DFT results

At the PET-MAD-S 1.6 (machine-learned potential) level, cubic strontium titanium trioxide (Pm-3m, #221) (+1% equibiaxial strain in (111)) shows an energy relative to the unstrained cell of 2.667 meV/atom and a mean in-plane stress, positive in tension of 3.544 GPa.
According to PET-OMAD-S (machine-learned potential), Na<sub>3</sub>PAs<sub>2</sub>I<sub>2</sub> (Fmm2, #42) has a shear modulus (Hill average) of 7.15 GPa, a Young's modulus (Hill average) of 17.54 GPa, a Poisson's ratio (Hill average) of 0.227, a longitudinal speed of sound in a polycrystal of 2.494 km/s, a transverse speed of sound in a polycrystal of 1.483 km/s and an elastic Debye temperature of 153.7 K.